DFT results

compound	system	theory	remark	dissociation energy at 0 K [eV]
the gas-phase dissociation AlClBr⁺ → AlBr + Cl⁺	-	ωB97M-V//ωB97X-D3(BJ)	not checked against measurements	8.25
gas-phase dissociation GaCl(NMe2)⁺ → Ga(NMe2) + Cl⁺	-	ωB97M-V//ωB97X-D3(BJ)	not checked against measurements	8.20
gas-phase reaction RuCl(NH2)⁻ → Ru(NH2) + Cl⁻	-	ωB97M-V//ωB97X-D3(BJ)	not checked against measurements	2.40
the gas-phase dissociation SiMeCl3⁺ → SiCl3 + CH3⁺	-	ωB97M-V//ωB97X-D3(BJ)	not checked against measurements	3.07
gas-phase dissociation Sb(vinyl)2⁺ → Sb(vinyl) + C2H3⁺	-	ωB97M-V//ωB97X-D3(BJ)	not checked against measurements	4.00
unimolecular decomposition of the free LaO(OH) cation to O + La(OH)⁺	-	ωB97M-V//ωB97X-D3(BJ)	not checked against measurements	4.43
gas-phase dissociation Zr(NH2)3(NMe2)⁺ → Zr(NH2)2(NMe2) + NH2⁺	-	ωB97M-V//ωB97X-D3(BJ)	not checked against measurements	8.27
the gas-phase dissociation IrOBr2⁻ → IrBr2 + O⁻	-	ωB97M-V//ωB97X-D3(BJ)	not checked against measurements; unsure, as CCSD(T) disagrees	5.52
gas-phase dissociation GeHMe3⁺ → GeHMe2 + CH3⁺	-	ωB97M-V//ωB97X-D3(BJ)	not checked against measurements	3.86
the gas-phase dissociation n-C3F7⁺ → CF3CF2CF + F⁺	parent molecule: heptafluoropropyl radical	ωB97M-V//ωB97X-D3(BJ)	not checked against measurements	13.11
the gas-phase dissociation HfCpCl2⁻ → HfCpCl⁻ + Cl	-	ωB97M-V//ωB97X-D3(BJ)	not checked against measurements; a ground state's spin is unsure	5.28
reaction Ir(CO)(N2)⁺(g) → Ir(CO)⁺(g) + N2(g)	-	ωB97M-V//ωB97X-D3(BJ)	not checked against measurements	1.35
gas-phase dissociation nBuSH⁻ (in loosely held pieces) → CH2CH2SH⁻ (as loosely held pieces) + C2H5	parent molecule: 1-butanethiol	ωB97M-V//ωB97X-D3(BJ)	not checked against measurements; the ion is at best metastable	1.03
gas-phase dissociation GeCl3(Me-amd)⁺ → GeCl3 + Me-amd⁺ (rearranged)	Me-amd: N,N'-dimethylacetamidinato	ωB97M-V//ωB97X-D3(BJ)	not checked against measurements	3.16
gas-phase dissociation SiMe3(nBu)⁺ → SiMe2(nBu) + CH3⁺	-	ωB97M-V//ωB97X-D3(BJ)	not checked against measurements	5.05
gas-phase dissociation Nb(vinyl)Cl4⁺ (rearranged) → NbCl4⁺ + C2H3	-	ωB97M-V//ωB97X-D3(BJ)	not checked against measurements	1.45